Simulation summary

* amorphous gallium-zinc oxide (1:1 Ga:Zn), Zn atom (bonded to 4 O at 1.91 to 2.09 Å), defect-free, melt-quenched sample 5: HSE06 on r2SCAN geometries (remark: such values missed their lab check; a learned potential made the glass) C_Q (e²qQ/h) of ⁶⁷Zn 23.0 MHz
* amorphous indium-zinc oxide (1:2 In:Zn), Zn atom (bonded to 4 O; 2.37 Å from the defect) at interstitial H (charge +1; as a hydroxyl; nearest metals Zn at 2.3 Å, Zn at 2.4 Å, Zn at 2.5 Å, In at 2.6 Å and Zn at 2.7 Å): HSE06 on r2SCAN geometries (remark: such values missed their lab check; a learned potential made the glass; includes a lasting rearrangement of the glass) C_Q (e²qQ/h) of ⁶⁷Zn -16.3 MHz
* a-In–Ga–Zn–O with cation ratio In:Ga:Zn = 2:3:1, Zn atom (bonded to 4 O; 2.00 Å from the defect) at an O vacancy (charge +2; the missing O was bonded to 2 In and 2 Zn; nearest metals In at 1.8 Å, Zn at 2.0 Å, Zn at 2.3 Å, In at 3.0 Å and Ga at 3.3 Å): HSE06 on r2SCAN geometries (remark: such values missed their lab check; a learned potential made the glass) C_Q (e²qQ/h) of ⁶⁷Zn 33.2 MHz
* amorphous In-Zn oxide (In:Zn = 2:1), Zn atom (bonded to 4 O; to 5 O without the defect; 3.31 Å from the defect) at interstitial H (charge -1; as a hydroxyl; nearest metals Zn at 2.5 Å, Zn at 2.7 Å, In at 2.7 Å, In at 3.0 Å and In at 3.0 Å): r²SCAN (remark: such values missed their lab check; a learned potential made the glass; the structure isn't a minimum in HSE06; it may ionize in a larger cell; metals trap two of the electrons, and in HSE06 such forms are almost never as stable as charge +1; includes a lasting rearrangement of the glass) C_Q (e²qQ/h) of ⁶⁷Zn -24.5 MHz, electric field gradient asymmetry parameter 0.55
* a-In–Ga–Zn–O with cation ratio In:Ga:Zn = 5:1:3, Zn atom (bonded to 5 O; to 4 O without the defect; 2.39 Å from the defect) at interstitial H (charge -1; as a hydroxyl; nearest metals Zn at 2.3 Å, Zn at 2.4 Å, In at 2.5 Å, Zn at 2.7 Å and Ga at 2.8 Å): HSE06 on r2SCAN geometries (remark: such values missed their lab check; a learned potential made the glass; the structure isn't a minimum in HSE06; it may ionize in a larger cell; metals trap two of the electrons, and in HSE06 such forms are almost never as stable as charge +1; includes a lasting rearrangement of the glass; the sign means little, as η is near 1) C_Q (e²qQ/h) of ⁶⁷Zn -14.8 MHz
* amorphous In-Ga-Zn oxide (In:Ga:Zn = 3:2:1), Zn atom (bonded to 5 O; 2.90 Å from the defect) at an O vacancy holding one H (charge -1; as H on metal; the missing O was bonded to 2 In, 1 Ga and 1 Zn; nearest metals Ga at 1.6 Å, In at 2.1 Å, In at 2.2 Å, Zn at 2.9 Å and Zn at 3.0 Å): LAK on r2SCAN geometries (remark: such values missed their lab check; a learned potential made the glass; it may ionize in a larger cell; metals trap two of the electrons, and in HSE06 such forms are almost never as stable as charge +1) C_Q (e²qQ/h) of ⁶⁷Zn 31.0 MHz
* amorphous indium-zinc oxide (1:5 In:Zn), Zn atom (bonded to 4 O; 3.08 Å from the defect) at interstitial H (charge -1; as a hydroxyl; nearest metals Zn at 2.4 Å, Zn at 2.6 Å, Zn at 2.7 Å, Zn at 2.9 Å and Zn at 3.0 Å): r²SCAN (remark: such values missed their lab check; a learned potential made the glass; it may ionize in a larger cell; metals trap two of the electrons, and in HSE06 such forms are almost never as stable as charge +1) C_Q (e²qQ/h) of ⁶⁷Zn -26.5 MHz, electric field gradient asymmetry parameter 0.67
* a-In–Ga–Zn–O with cation ratio In:Ga:Zn = 1:4:1, Zn atom (bonded to 4 O; 2.86 Å from the defect) at an O vacancy holding one H (charge +1; as H on metal; the missing O was bonded to 1 In, 2 Ga and 1 Zn; nearest metals Ga at 1.8 Å, In at 2.3 Å, Ga at 2.8 Å, Zn at 2.9 Å and Zn at 3.2 Å): LAK on r2SCAN geometries (remark: such values missed their lab check; a learned potential made the glass) C_Q (e²qQ/h) of ⁶⁷Zn 24.3 MHz
* amorphous In-Ga-Zn oxide (In:Ga:Zn = 10:1:1), Zn atom (bonded to 4 O at 1.89 to 1.96 Å), defect-free, quenched sample 6: HSE06 on r2SCAN geometries (remark: such values missed their lab check; a learned potential made the glass; the sign means little, as η is near 1) C_Q (e²qQ/h) of ⁶⁷Zn 20.5 MHz
* a-In–Ga–Zn–O with cation ratio In:Ga:Zn = 1:2:1, Zn atom (bonded to 4 O at 1.88 to 2.06 Å), defect-free, melt-quenched sample 5: HSE06 on r2SCAN geometries (remark: such values missed their lab check; a learned potential made the glass) C_Q (e²qQ/h) of ⁶⁷Zn 30.8 MHz
* amorphous Ga-Zn oxide (Ga:Zn = 1:5), Zn atom (bonded to 4 O; 2.71 Å from the defect) at interstitial H (charge -1; as H on metal; nearest metals Zn at 1.6 Å, Ga at 2.6 Å, Zn at 2.7 Å, Zn at 3.0 Å and Ga at 3.0 Å): HSE06 on r2SCAN geometries (remark: such values missed their lab check; a learned potential made the glass; usually not the lowest form at this charge; includes a lasting rearrangement of the glass) C_Q (e²qQ/h) of ⁶⁷Zn 19.9 MHz
* amorphous gallium-zinc oxide (5:1 Ga:Zn), Zn atom (neighbours O at 1.88, 1.91, 2.01 and 2.31 Å; nearest metal Ga at 2.89 Å; 2.7 Å from the defect) at interstitial H (charge +1; as a hydroxyl; nearest metals Ga at 2.4 Å, Ga at 2.4 Å, Ga at 2.6 Å, Zn at 2.7 Å and Zn at 3.1 Å): HSE06 on r2SCAN geometries (remark: such values missed their lab check; a learned potential made the glass; the sign means little, as η is near 1) C_Q (e²qQ/h) of ⁶⁷Zn -39.7 MHz, electric field gradient asymmetry parameter 0.93
* amorphous indium-zinc oxide (1:3 In:Zn), Zn atom (bonded to 4 O at 1.98 to 2.05 Å) (the higher in coupling of 2 such), defect-free, melt-quenched sample 7: r²SCAN (remark: such values missed their lab check; a learned potential made the glass) C_Q (e²qQ/h) of ⁶⁷Zn 29.4 MHz, electric field gradient asymmetry parameter 0.21
* amorphous indium-zinc oxide (1:1 In:Zn), Zn atom (bonded to 5 O at 1.90 to 2.34 Å), defect-free, melt-quenched sample 5: r²SCAN (remark: such values missed their lab check; a learned potential made the glass) C_Q (e²qQ/h) of ⁶⁷Zn 23.0 MHz, electric field gradient asymmetry parameter 0.66
* a-In–Ga–Zn–O with cation ratio In:Ga:Zn = 2:1:2, Zn atom (bonded to 4 O at 1.92 to 2.03 Å), defect-free, melt-quenched sample 6: HSE06 on r2SCAN geometries (remark: such values missed their lab check; a learned potential made the glass) C_Q (e²qQ/h) of ⁶⁷Zn -18.5 MHz
* a-In–Ga–Zn–O with cation ratio In:Ga:Zn = 1:3:6, Zn atom (bonded to 3 O; to 4 O without the defect; 2.57 Å from the defect) at an O vacancy holding two H (charge +2; as one H on metal and a hydroxyl; the missing O was bonded to 2 Ga and 1 Zn; nearest metals Ga at 1.8 Å, Ga at 1.9 Å, Zn at 2.6 Å, Zn at 3.2 Å and Ga at 3.4 Å): HSE06 on r2SCAN geometries (remark: such values missed their lab check; a learned potential made the glass) C_Q (e²qQ/h) of ⁶⁷Zn 56.6 MHz
* low-density non-crystalline InGaZnO4 (mass density 5.24 g/cm³), Zn atom (neighbours O at 1.84, 1.90, 2.04 and 2.16 Å; nearest metal In at 3.00 Å; 3.02 Å from the defect) at interstitial H (charge +1; as a hydroxyl; nearest metals Zn at 2.5 Å, In at 2.7 Å, Zn at 3.0 Å, Zn at 3.1 Å and Ga at 3.4 Å): HSE06 on r2SCAN geometries (remark: such values missed their lab check; a learned potential made the glass; includes a lasting rearrangement of the glass) C_Q (e²qQ/h) of ⁶⁷Zn 35.4 MHz, electric field gradient asymmetry parameter 0.61
* a-In–Ga–Zn–O with cation ratio In:Ga:Zn = 1:1:4, Zn atom (bonded to 4 O; 3.79 Å from the defect) at an O vacancy holding two H (charge +2; as one H on metal and a hydroxyl; the missing O was bonded to 1 In, 1 Ga and 2 Zn; nearest metals Ga at 1.9 Å, Zn at 2.0 Å, In at 2.6 Å, Ga at 3.3 Å and Zn at 3.5 Å): r²SCAN (remark: such values missed their lab check; a learned potential made the glass; the structure isn't a minimum in HSE06) C_Q (e²qQ/h) of ⁶⁷Zn 14.8 MHz, electric field gradient asymmetry parameter 0.84
* amorphous gallium-zinc oxide (1:2 Ga:Zn), Zn atom (bonded to 4 O; 2.44 Å from the defect) at an O vacancy holding one H (charge -1; as H on metal; the missing O was bonded to 1 Ga and 3 Zn; nearest metals Zn at 1.3 Å, Ga at 1.7 Å, Zn at 2.0 Å, Zn at 2.1 Å and Zn at 3.2 Å): LAK on r2SCAN geometries (remark: such values missed their lab check; a learned potential made the glass; it may ionize in a larger cell; metals trap two of the electrons, and in HSE06 such forms are almost never as stable as charge +1; the sign means little, as η is near 1) C_Q (e²qQ/h) of ⁶⁷Zn -29.2 MHz
* amorphous gallium-zinc oxide (2:1 Ga:Zn), Zn atom (bonded to 4 O at 1.92 to 2.05 Å), defect-free, melt-quenched sample 4: HSE06 on r2SCAN geometries (remark: such values missed their lab check; a learned potential made the glass) C_Q (e²qQ/h) of ⁶⁷Zn -10.7 MHz
* a-In–Ga–Zn–O with cation ratio In:Ga:Zn = 1:3:2, Zn atom (bonded to 4 O; to 3 O without the defect; 3.50 Å from the defect) at an O vacancy with one H 2.2 Å away (charge -1; as H on metal; the missing O was bonded to 3 Ga; the metals nearest to the vacant site are Ga at 1.6 Å, Ga at 1.6 Å, Ga at 2.5 Å, Ga at 3.2 Å and Ga at 3.3 Å): LAK on r2SCAN geometries (remark: such values missed their lab check; a learned potential made the glass; metals trap two of the electrons, and in HSE06 such forms are almost never as stable as charge +1) C_Q (e²qQ/h) of ⁶⁷Zn 28.6 MHz
* amorphous In-Ga-Zn oxide (In:Ga:Zn = 2:1:3), Zn atom (bonded to 4 O; 3.00 Å from the defect) at interstitial H (charge -1; as a hydroxyl; nearest metals Zn at 2.4 Å, Ga at 2.4 Å, In at 2.6 Å, In at 2.8 Å and Zn at 3.0 Å): r²SCAN (remark: such values missed their lab check; a learned potential made the glass; metals trap two of the electrons, and in HSE06 such forms are almost never as stable as charge +1) C_Q (e²qQ/h) of ⁶⁷Zn -25.2 MHz, electric field gradient asymmetry parameter 0.50
* a-In–Ga–Zn–O with cation ratio In:Ga:Zn = 5:1:6, Zn atom (bonded to 3 O; to 4 O without the defect; 3.95 Å from the defect) at interstitial H (charge -1; as a hydroxyl; nearest metals Zn at 2.6 Å, In at 2.7 Å, Ga at 2.8 Å, In at 2.9 Å and In at 2.9 Å): r²SCAN (remark: such values missed their lab check; a learned potential made the glass; it may ionize in a larger cell; metals trap two of the electrons, and in HSE06 such forms are almost never as stable as charge +1) C_Q (e²qQ/h) of ⁶⁷Zn 18.6 MHz, electric field gradient asymmetry parameter 0.79